Computed values

formula; space group; case; theory; remark; result
wurtzite GaN; P63mc; In on Ga's site next to a vacancy of Ga, net spin 3 μB at charge 0 and 2 μB at charge -1; r2SCAN + one-dimensional multiphonon theory with HSE06 coupling; "the spin is unsure; from an extrapolated curve; other routes probably dominate; such values missed their lab check badly, and real capture can be far faster"; "direct MPE electron capture cross section at 300 K (initial charge 0) 1.2e-22 cm²; σp (direct multiphonon, 300 K, q = -1) 1.8e-15 cm²"
4H-carborundum; P63mc, #186; F–vacancy defect pair (F_C–V_C), h and k C sites, moment 0 μB for q = +1 and 1 μB for q = 0, metastable structure for q = 0; HISS + one-dimensional multiphonon theory with HSE06 coupling; "it has rearranged away from the named sites; such values missed their lab check badly, and real capture can be far faster"; direct MPE electron capture cross section at 300 K (initial charge +1) 2.9e-15 cm²
wurtzite AlN; P63mc; Sr on Al's site, net spin 3 μB at charge +2 and 2 μB at charge +1, in a metastable form at charge +1; HSE06 + one-dimensional multiphonon theory; "the spin is unsure; the carrier changes its orbital on the way; such values missed their lab check badly, and real capture can be far faster"; "σp (direct multiphonon, 300 K, q = +1) 7.1e-20 cm²; σp (direct multiphonon, 150 K, q = +1) 4e-21 cm²; σp (direct multiphonon, 450 K, q = +1) 2.9e-19 cm²; hole trapping coefficient at 300 K via direct multiphonon emission, trap charge state +1 prior to capture 6.6e-13 cm³/s; local Arrhenius activation energy of the cross-section for capturing a hole at charge +1, near 300 K 0.10 eV"
diamond cubic Si; Fd-3m; S on Si's site next to Sb on Si's site, net spin 0 μB at charge +1 and 1 μB at charge 0; DD-r2SCAN + one-dimensional multiphonon theory with HSE06 coupling; "it has rearranged away from the named sites; from an extrapolated curve; near or past the s-wave limit, so it only shows fast capture; depends on where the coupling is taken; such values missed their lab check badly, and real capture can be far faster"; direct MPE electron capture cross section at 300 K (initial charge +1) 6.7e-14 cm²
rutile titanium(IV) oxide; -; Ir-for-Ti substitution (Ir_Ti), M_tot = 2 μ_B at q = +1, M_tot = 1 μ_B at q = 0; DD-r2SCAN + one-dimensional multiphonon theory with HSE06 coupling; "depends on the cell's size; other routes probably dominate; depends on where the coupling is taken; such values missed their lab check badly, and real capture can be far faster"; direct MPE electron capture cross section at 300 K (initial charge +1) 1.5e-21 cm²
indium gallium zinc oxide; P2/m, #10; Ga–vacancy defect pair (Ga_Zn–V_In), ordered-cation cell, In site, coordination number 6 (O), d_avg = 2.19 Å, M = 1 μB (q = -1), M = 0 μB (q = -2); HISS + one-dimensional multiphonon theory with HSE06 coupling; such values missed their lab check badly, and real capture can be far faster; direct MPE electron capture cross section at 300 K (initial charge -1) 1.2e-18 cm²
β-Si3N4; P63/m; Hf on Si's site next to Mg on Si's site, net spin 0 μB at charge 0 and 1 μB at charge -1; HISS + one-dimensional multiphonon theory with HSE06 coupling; "a lower electronic state was found; one vibration describes it poorly; other routes probably dominate; such values missed their lab check badly, and real capture can be far faster"; σp (direct multiphonon, 300 K, q = -1) 3.5e-19 cm²
bixbyite diindium trioxide; -; F–vacancy defect pair (F_O–V_In), In site surrounded by 6 O atoms averaging 2.19 Å away, m_tot(q = +1) = 1 μB, m_tot(q = 0) = 0 μB; r2SCAN + one-dimensional multiphonon theory with HSE06 coupling; "one charge is never the lowest (negative U); a lower electronic state was found; the host also self-traps holes; from an extrapolated curve; such values missed their lab check badly, and real capture can be far faster"; σp (direct multiphonon, 300 K, q = 0) 7.9e-15 cm²